DFT results

At the hybrid DFT (HSE06) level, an N dangling bond (backed by three Al) with O in place of the N near the interface of Al2O3 on Al0.25Ga0.75N(0001) (1.3 Å into the Al0.25Ga0.75N from interface 2, the N face, (000-1), of Al0.25Ga0.75N against Al2O3) (remark: one site in one model) shows a total spin moment in charge state +1 of 1 Bohr magnetons, a d_min of the O atom (bond to Al, q = +1) of 1.829 Å, an IAO charge of the O atom, charge state +1 of -0.86 e and a maximum Hirshfeld spin moment on a single atom (N), charge state +1 of 0.72 Bohr magnetons.

At the LAK on r2SCAN geometries level, an O atom (bonded to 3 In and 1 Zn; 2.99 Å from the defect) at an O vacancy holding two H (charge 0; as two H on metals; the missing O was bonded to 2 In, 1 Ga and 1 Zn; nearest metals Ga at 2.0 Å, In at 2.4 Å, Zn at 2.4 Å, In at 2.5 Å and In at 3.2 Å) in amorphous In-Ga-Zn oxide (In:Ga:Zn = 4:1:1) (remark: such values missed their lab check; a learned potential made the glass) shows a ¹⁷O C_Q of -1.91 MHz.

According to LAK on r2SCAN geometries, an In atom (bonded to 5 O; 3.62 Å from the defect) at an O vacancy (charge +2; the missing O was bonded to 4 In; nearest metals In at 2.0 Å, In at 2.3 Å, In at 2.4 Å, In at 2.4 Å and Ga at 3.3 Å) in amorphous indium gallium zinc oxide with an atomic ratio of In:Ga:Zn = 3:1:2 (remark: such values missed their lab check, which had only other elements; a learned potential made the glass; includes a lasting rearrangement of the glass) has a ¹¹⁵In NMR quadrupolar coupling parameter C_Q of -83 MHz.

At the HSE06 + a hydrogenic model with r2SCAN's band mass level, La incorporated on the Ge sublattice (La_Ge) in orthorhombic GeSe (remark: less sure for a partly filled d or f shell; this method missed its lab check) shows a transition level ε(+/0) measured from the VBM of 1.36 eV and a transition level ε(+/0) measured down from the CBM of 0.01 eV.

According to ωB97M-V/SMD//B3LYP-D4, the third transition state in the aqueous cleavage of the Si-N bond of Si(OH)3-N(SiH3)2 (a cluster model of silicon nitride) by F⁻ (3 further explicit waters, etchant at 1 mol/L, associative path; at this point: Si-N breaks and H transfer) has a Wiberg index of the scissile Si–N bond to the leaving group of 0.23, an IAO-derived charge of the silicon center of 1.92 e and a leaving N atom charge (IAO) of -1.13 e.

At the PBE0-D3(BJ)//ωB97X-D3(BJ) level, the gas-phase dissociative ionization e⁻ + ZrCl2(OEt) → ZrCl(OEt)⁺ + Cl + 2 e⁻ (remark: not checked against measurements) shows a thermodynamic threshold (T = 0 K) of 11.68 eV.

At the PBEsol + dilute-defect thermodynamics level, Al4Ca in I4/mmm (off-stoichiometric, +0.2 at.% Ca) (remark: the same calculation in r2SCAN missed its lab check on diffusion in compounds; a lower path may exist) shows a Q_eff (Ca interstitial, ∥ c, 300 °C), formation plus migration of 3.40 eV.

According to transition-state theory on rev-vdW-DF2 with r2SCAN+rVV10's prefactor, a single silicon adatom on a bare AlN(10-10) surface (remark: the same calculation in r2SCAN+rVV10 missed its lab check on barriers; only a scale, as the barrier is under 3 kT) has a rate constant k_hop(25 °C) per path, easiest direction of 2.1e+11 s⁻¹, a rate constant k_hop(100 °C) per path, easiest direction of 3.8e+11 s⁻¹, a rate constant k_hop(250 °C) per path, easiest direction of 7.6e+11 s⁻¹ and a rate constant k_hop(400 °C) per path, easiest direction of 1.1e+12 s⁻¹.